Crystal & Case & Functional & Remark & Result \\
\hline
pristine (-111) facet of m-HfO2 & Hf atom (in Cl2Hf; bonded to 2 Cl, and to 3 O of the surface) of the adsorbed product of the step HfCl3* → HfCl2* + Cl* (earlier: HfCl4 dissociates at its bond to Cl), adsorbate coverage of 0.76 per nm² & PBEsol ΔSCF on r2SCAN+rVV10 geometries & its lab check passed, but had no case like this; its calibration, in a metal, may not carry over; the product may have lower forms; less sure for a transition metal in a compound & core-level Hf 4f7/2 binding energy (from the vacuum level of the adsorbate-free surface, calibrated to one measured line) 21.35 eV \\
amorphous In-Ga-Zn oxide (In:Ga:Zn = 3:1:1) & O atom (neighbours Zn at 1.95 Å (which has 4 O), Zn at 1.96 Å (4 O), Zn at 2.05 Å (4 O), In at 2.23 Å (6 O); 2.9 Å from the defect) at an O vacancy (charge +2; the missing O was bonded to 2 In and 2 Zn; nearest metals In at 2.0 Å, Zn at 2.3 Å, Zn at 2.3 Å, In at 3.0 Å and Zn at 3.4 Å), 1 eV broadening, energy scale calibrated to ZnO's measured peak & r2SCAN with half a core hole & not checked against measurements; a learned potential made the glass; includes a lasting rearrangement of the glass & peak cross-section of the O K-edge absorption (1st of 4 peaks) 1.49 Mb; peak cross-section of the O K-edge absorption (2nd of 4 peaks) 1.01 Mb; peak cross-section of the O K-edge absorption (3rd of 4 peaks) 0.51 Mb; peak cross-section of the O K-edge absorption (4th of 4 peaks) 0.56 Mb \\
pseudomorphic titanium on vanadium (100) & 3-layer film & r2SCAN+rVV10 & the program warned about an electronic state; the slab's magnetism may be an artefact & work function 4.07 eV; shortest distance from the first layer to substrate V 2.68 Å; magnitude of the top layer's Hirshfeld spin moment per atom 0.86 μB; top layer's d-band centre relative to the Fermi level 1.13 eV \\
amorphous mixed oxide of indium, gallium and zinc in the atomic proportions 10:1:1 & In atom (neighbours O at 2.05, 2.08 and 2.08 Å; nearest metal In at 3.21 Å; 3.77 Å from the defect) with the most spin in its sphere at an O vacancy holding one H (charge 0; as H on metal; the missing O was bonded to 3 In; nearest metals In at 2.1 Å, In at 2.1 Å, In at 3.1 Å, In at 3.7 Å and Ga at 3.7 Å) & HSE06 on r2SCAN geometries & a learned potential made the glass; it may ionize in a larger cell; this form is never the stable one in HSE06 & net s spin on the atom (in its PAW sphere) 0.186 electrons; net p spin on the atom (in its PAW sphere) 0.068 electrons; net d spin on the atom (in its PAW sphere) 0.003 electrons \\
a C dangling bond (backed by three Si) near the interface of SiO2 on the polar faces of 4H-SiC (model 2) & 0.9 Å into the 4H-SiC from interface 2, the C face, (000-1), of 4H-SiC against SiO2 & TASK & one site in one model; shallow levels aren't counted & stable charge with the Fermi level at the VBM of 4H-SiC 0.00 e; stable charge with the Fermi level at the CBM of 4H-SiC -1 e \\
gas-phase reaction ReO3I → ReO3 + I & - & ωB97M-V//PBE0-D3(BJ) & - & bond dissociation enthalpy at 298 K 256.0 kJ/mol; Gibbs energy of reaction at 298 K and 1 bar 215 kJ/mol; Gibbs energy of reaction at 500 K and 1 bar 187 kJ/mol; Gibbs energy of reaction at 700 K and 1 bar 159 kJ/mol \\
non-crystalline InGaZnO4 & H atom (neighbours Zn at 1.74 Å (which has 3 O), In at 1.89 Å (4 O); nearest O at 2.75 and 2.80 Å) at an O vacancy holding two H (charge +2; as one H on metal and a hydroxyl; the missing O was bonded to 2 In, 1 Ga and 1 Zn; nearest metals In at 2.0 Å, Zn at 2.1 Å, Ga at 2.3 Å, In at 2.8 Å and Zn at 3.2 Å) & LAK on r2SCAN geometries & such values missed their lab check, which had only other elements; a learned potential made the glass & quadrupole coupling C_Q of ²H 0.049 MHz; field-gradient asymmetry η 0.49 \\
amorphous mixed oxide of indium, gallium and zinc in the atomic proportions 1:3:2 & In atom (bonded to 6 O; 3.24 Å from the defect) at interstitial H (charge +1; as a hydroxyl; nearest metals Ga at 2.4 Å, Ga at 2.5 Å, Ga at 2.5 Å, Ga at 2.7 Å and In at 3.2 Å) & r²SCAN & not checked against measurements; a learned potential made the glass; without the cell's charged background, about 0.2 eV higher per unit of positive charge; with the core hole its sign may differ & initial-state In 1s binding-energy shift (relative to its element's mean in the defect-free film) 0.34 eV; initial-state In 1s binding-energy shift (relative to the same atom without the defect) 0.14 eV \\